DFT results

Crystal, Space group, Case, Functional, Remark, Result
isolated slab with 6 metal-atom layers built from bulk ferroelectric Pca21 Hf0.5Zr0.5O2 in the (011) orientation, -, "polar c axis, alternating Hf/Zr planes, 1 × (F⁻ added to the positive face, O → F on the negative face) per 37 Å² surface cell", r2SCAN+rVV10, not checked against measurements, diagonal component of the surface stress tensor along the 5.25 Å cell edge (tension positive) -0.25 N/m; surface stress τ transverse to the 5.25 Å unit-cell edge (τ > 0 tensile) 3.91 N/m; absolute shear surface stress along the 5.25 Å lattice vector 0.15 N/m
amorphous InGaZnO_x (In/Ga/Zn molar ratio 1/1/2), -, "In atom (bonded to 5 O at 2.09 to 2.21 Å), quenched, defect-free, sample ID 6", r2SCAN with semicore states, "such values missed their lab check, which had only other elements; a learned potential made the glass", quadrupole coupling constant C_Q of ¹¹⁵In 239 MHz
bromine atom replacing sulfur in a free-standing 2H-MoS2 monolayer, -, -, rev-vdW-DF2, a further charge may be stable, stable charge state at midgap Fermi level 1 e
surface reaction CH2(ads) + O(ads) → CH(ads) + OH(ads) on Ru(10-11), -, -, optB88-vdW//rev-vdW-DF2, not checked against measurements, "reaction energy relative to isolated adsorbed species, without coadsorbate interactions -0.31 eV"
dissociative electron attachment to gas-phase Si(SH)3 producing Si(SH)2⁻ and SH, -, -, CCSD(T)//ωB97X-D3(BJ), not checked against measurements, thermochemical threshold at 0 K 1.15 eV
amorphous InGaZnO_x (In/Ga/Zn molar ratio 5/1/3), -, "O atom (bonded to 2 In and 1 Zn; to 2 In, 1 Ga and 1 Zn without the defect; 2.33 Å from the defect) at an O vacancy (charge +2; the missing O was bonded to 2 In and 1 Zn; nearest metals Zn at 2.0 Å, In at 2.4 Å, In at 2.5 Å, In at 3.4 Å and In at 3.5 Å)", HSE06 on r2SCAN geometries, such values missed their lab check; a learned potential made the glass, ¹⁷O quadrupolar coupling constant C_Q 4.56 MHz
Cu(NH3)⁺(g) → Cu(g) + NH3⁺(g), -, -, ωB97M-V//ωB97X-D3(BJ), not checked against measurements, ΔE_diss(0 K) 4.95 eV
step in which adsorbed AlH(CH3)2Cl and adsorbed Rh(CO)2 react to give adsorbed Rh(CH3)(CO)2 and adsorbed AlH(CH3)Cl on Al/Rh-terminated RhAl(110), -, -, harmonic transition-state theory on rev-vdW-DF2, "this method missed its lab check on barriers; a bond is so stretched that an adsorbate may be little more than its pieces; the barrier may be far too high, as the path may not begin at the reactant's lowest pose", log10 of the forward rate constant in site⁻¹ s⁻¹ at 200 °C and unit coverages -0.7; log10 of the forward rate constant in site⁻¹ s⁻¹ at 300 °C and unit coverages 1.6; log10 of the forward rate constant in site⁻¹ s⁻¹ at 400 °C and unit coverages 3.2
alpha-Al2O3, -, "C-for-O substitution, charge +3, spin 1/2, about C1 symmetry, nucleus: Al with 5 O at 1.76 to 2.07 Å and 1 C at 2.16 Å, 2.16 Å from the atom with the most spin", HSE, "the sign means little, as η is near 1", e²qQ/h of ²⁷Al 5.61 MHz; asymmetry parameter of the electric-field-gradient (EFG) tensor 0.90
RhSi, No. 62, Cu-for-Rh substitution, r²SCAN, -, defect relaxation volume (192-site supercell) -0.6 Å³; d_min(defect–Si) 2.43 angstrom; Bader charge on the Cu point-defect atom 0.01 e
gas-phase abstraction pathway from InCl3 + H to InCl2 + HCl, -, -, r2SCAN-D4//ωB97X-D3(BJ), -, molar reaction enthalpy ΔrH at T = 298 K -77.4 kJ/mol
amorphous InGaZnO_x (In/Ga/Zn molar ratio 1/3/2), -, "Ga atom (bonded to 4 O; 3.20 Å from the defect) at an O vacancy holding one H (charge +1; as H on metal; the missing O was bonded to 2 Ga and 1 Zn; nearest metals Ga at 2.0 Å, Ga at 2.0 Å, Zn at 2.9 Å, Ga at 3.2 Å and Ga at 3.3 Å)", LAK on r2SCAN geometries, such values missed their lab check; a learned potential made the glass, ⁷¹Ga quadrupole coupling C_Q (eQV_zz/h) 20.6 MHz
polar orthorhombic (Pca21) ZrO2 with Sr on 3.12% of the cation sites and compensating vacancies on 1.56% of the O sites, -, "clamped to the polar phase's (111) plane at -3% biaxial strain, in its own lowest orientation, one quasi-random Zr31SrO63 cell", GGA-PBEsol, not checked against measurements, shortest axis of the pseudocubic unit cell 5.018 angstrom; intermediate axis length of the pseudocubic unit cell 5.038 angstrom; longest pseudocubic lattice parameter 5.201 angstrom
CaTiO3 perovskite, -, "biaxially strained (110) film, ε = 0%, space group P-1, pseudo-cubic frame with a ≤ b", r2SCAN+rVV10, this method missed its lab check; r2SCAN+rVV10 missed a lab check of how strain shifts anatase's soft mode, soft-mode wavenumber along a 76 cm-1; soft-mode frequency ωs in the b direction 60 cm-1; ω_soft (E ∥ c) 60 cm-1; soft-mode fraction of the ionic dielectric constant along a 0.42; Δε_soft/ε_ion along b 0.78; fraction of the c-axis ionic permittivity due to the soft mode 0.39
"tetragonal HfO2:Zr (P42/nmc, Zr at 50% of cations)", -, "fully relaxed Hf16Zr16O64 supercell, one special quasi-random structure", GGA-PBEsol, not checked against measurements, one third of the trace of the optical dielectric tensor 5.39
Co(0001) surface reaction Cp → cyclo[CCHCHCHCH] + H (all species adsorbed), -, -, RPBE//rev-vdW-DF2, -, energy barrier for the surface reaction from the adsorbed initial state 1.21 eV
Ta(NH)Br5 adsorbed on the N-terminated (10-11) surface of ε-TaN, -, -, optB88-vdW//rev-vdW-DF2, "the same calculation in rev-vdW-DF2 missed its lab check; some starts fell apart, so it may be short-lived", "ΔE_form (ref. Ta(s), HBr(g), NH3(g), H2(g)) -9.13 eV"
aqueous-phase Si–H scission by OH⁻ in the Si(SiH3)(OH)2-H cluster model of Si, -, "3 added explicit waters, c(etchant) = 1 mol/L, associative path instead of the lowest path located", PBE0-D3(BJ)/SMD//B3LYP-D4, this method missed its lab check, activation free energy at 25 °C (largest rise from the reactants or any earlier minimum) 49.1 kJ/mol
hydrogenated amorphous silicon carbon nitride (SiCN:H) with 39 at.% H (model composition Si36N22C28H54), -, "reaction Si-H + HCl → Si-Cl + H2 of one molecule with one Si-H bond, at one 1.5 Å bond picked as typical, with the attacked Si bonded to 1 H, 1 N and 2 C, and the leaving H to 1 Si, at the transition state", r2SCAN+rVV10, the glass is a bond-switching model, attacked-Si Bader charge 2.74 e; net Bader charge on the departing H -0.19 e; AIM charge on the chlorine atom from the reactant molecule -0.72 e; Bader charge of the transferred hydrogen 0.12 e
bare C54-TiSi2(001), -, "reaction HfCp2Cl2 → Hf(C5H5)Cl2* + C5H5* (with further changes of bonds; HfCp2Cl2 = dichlorobis(cyclopentadienyl)hafnium), 1.57 nm² cell", rev-vdW-DF2//r2SCAN+rVV10, r2SCAN+rVV10 missed its lab check on barriers; a higher saddle may lie on the way; other bonds change too; the saddle may be that of another motion; the slab has a lower form, transition-state energy referenced to the reactants at infinite separation -2.35 eV; largest Ea from a path minimum 0.02 eV
"GaEt3 adsorbed on fluorinated wurtzite ZnO(10-10), with 11.9 F per nm²", -, "coverage 0.75 × 10¹⁴ cm⁻², molecular state", r2SCAN+rVV10, "partly dissociated, with a bond stretched by over 18%; the surface is metastable, as it has a lower form; at best metastable, as a reacted form is lower in r2SCAN+rVV10; a bond of the surface opens", "substrate deformation energy E_def,sub 1.66 eV; E(adsorbate in adsorbed geometry) − E(relaxed free adsorbate) 1.80 eV; E_int between the deformed adsorbate and surface -4.78 eV; adsorption energy contribution from nonlocal vdW correlation -0.50 eV"
gas-phase reaction ScCl2(NiPr2) → ScCl2 + NiPr2, -, -, ωB97M-V//PBE0-D3(BJ), "not checked against measurements; unsure, as CCSD(T) disagrees", "BDE at 298 K 376.1 kJ/mol; ΔrG (298 K, 1 bar) 322 kJ/mol; ΔrG (500 K, 1 bar) 282 kJ/mol; ΔrG (700 K, 1 bar) 243 kJ/mol"
NiSi, No. 62, "freestanding (100) thin film (t = 0.77 nm), 12 atomic planes, both surfaces ending in Si 0.87 Å above the adjacent Ni plane as cut, ordered H overlayer adsorbed on the upper surface at a coverage of 5.4 atoms nm⁻²", RPBE on rescaled r2SCAN geometries, -, electronic density of states D(EF) per atom of the conducting material 0.759 states/(eV atom)
reaction Rh(acac)(CO)* → Rh(acac)* + CO* on Rh(211), -, acac: acetylacetonate, RPBE//rev-vdW-DF2, this method puts whole depositions too far uphill, "reaction energy relative to isolated adsorbed species, without coadsorbate interactions -0.18 eV"